cubic BiCu$_{2}$Ag (space group F-43m, cubic); PET-OMat-S (machine-learned potential); ΔE$_{f}$ 0.31 eV per atom
cubic LaAlO3 (space group Pm-3m), -2.25% biaxial strain in the (001) plane, other dimensions held; HSE06@PBE; calculated band gap 4.96 eV [experiment: unstrained LaAlO3 (perovskite): band gap = 5.6 eV (d-state bandgap)]
trigonal ordered GaTe$_{0.5}$Se$_{0.5}$ (space group P3m1, trigonal), -0.8% (0001) biaxial strain; PBE+D3(BJ); m$_{e}$* 0.09 m_0
tetragonal ordered Sr$_{0.5}$Ca$_{0.5}$SnO$_{3}$ (space group P4/mmm, tetragonal); DFT (PBEsol) (remark: doubtful: it includes the strain energy of another functional's geometry); ΔE$_{f}$ -2.06 eV per atom
trigonal CuMnCs$_{2}$I$_{6}$ (space group P-3m1, trigonal); DFT (PBEsol); electronic DOS in a window of about ±0.2 eV centered on the Fermi energy 0.540 states/eV per atom; spin polarisation near the Fermi level 65.25 %; largest on-site spin moment 4.310 μB
Pb4SeS3 (space group Pm-3m); DFT (PBE); calculated minimum vertical band gap 0.231 eV
tetragonal ReCsS$_{4}$ (space group I4$_{1}$/amd, tetragonal); DFT (PBE); ΔE$_{f}$ -0.61 eV per atom
InGaPAs (space group R3m), +0.75% biaxial strain in the (0001) plane; PBE0@PBE (remark: doubtful: a single step from semilocal orbitals may not be sound here); calculated minimum vertical band gap 1.054 eV